At the r²SCAN+rVV10 level, tetragonal In₂LiPS₂ in I4̄m2, tetragonal shows an E_form of -0.85 eV per atom.
At the DFT (r2SCAN) level, triclinic BaSiB₂O₆ in P1, triclinic shows an E_form of -2.92 eV per atom.
At the hybrid DFT (HSE06) level, monoclinic BeLiSi₃N₅ in P2₁, monoclinic shows a magnetic moment of 0.00 Bohr magnetons per atom.
According to DFT (r2SCAN), orthorhombic Sn₃Pt₂La₃ in Cmcm, orthorhombic has a magnetic moment of 0.00 Bohr magnetons per atom.
At the r²SCAN linear response level, cubic NiFe₇ in Im3̄m, cubic (transition: Curie) shows a linear-response Curie–Weiss temperature ΘCW of 2251 K and a spin-wave bandwidth (linear response) of 742 meV.
At the r²SCAN+rVV10 level, orthorhombic Na₂Cs₂SiSe₄ in Ibam, orthorhombic shows a modulus of rigidity of 8 GPa and a Young's modulus of 21 GPa.
At the r²SCAN+rVV10 level, trigonal AuOBr in P3m1, trigonal shows a cell volume per atom of 19.9 Å³ per atom.
At the hybrid DFT (HSE06) level, orthorhombic TlLiNa₄Se₄ in I222, orthorhombic shows a cell volume per atom of 25.8 Å³ per atom.
According to r²SCAN+rVV10, triclinic ZrLiHTeO₆ in P1, triclinic has a crystal density of 5.03 g cm⁻³, an energy relative to the most stable decomposition products of 11 meV/atom and a cohesive energy of the solid of 5.06 eV per atom.
According to DFT (r2SCAN), orthorhombic Pt₂Pd₃La in Imm2, orthorhombic has a crystal density of 12.96 g cm⁻³, an energy relative to the most stable decomposition products of 78 meV/atom, a cohesive energy of the solid of 5.24 eV per atom and a N(EF) of 0.49 per eV per atom.
According to r²SCAN+U, stillwellite-(Ce) (CeSiBO₅) (remark: the magnetic order is undecided) has a maximum atomic magnetic moment μ_max of 0.95 μB, a net magnetization of 0.13 T and a FM stabilisation energy against the most favourable competing order of 0.0 meV per magnetic atom.
At the r²SCAN+U level, triclinic GaNiF₆ in P1̄, triclinic (remark: the magnetic order is undecided) shows a maximum atomic magnetic moment μ_max of 0.96 μB, a net magnetization of 0.00 T and a FM stabilisation energy against the most favourable competing order of 0.0 meV per magnetic atom.
At the r²SCAN+U level, monoclinic Co₃SrO₆ in Cm, monoclinic shows a cell volume per atom of 12.0 Å³ per atom.
According to DFT (r2SCAN), cubic GaSrLi₈ in Fm3̄m, cubic has a cell volume per atom of 25.7 Å³ per atom.
At the DFT (PBE) level, tetragonal CuMoTi₂ in P4/mmm, tetragonal shows a crystal density of 6.92 g cm⁻³, an energy relative to the most stable decomposition products of -8 meV/atom, a cohesive energy of the solid of 5.24 eV per atom and a N(EF) of 0.97 per eV per atom.
According to DFT (r2SCAN), Re2Os2Pt in P63/mmc has a computed band gap of 0.00 eV.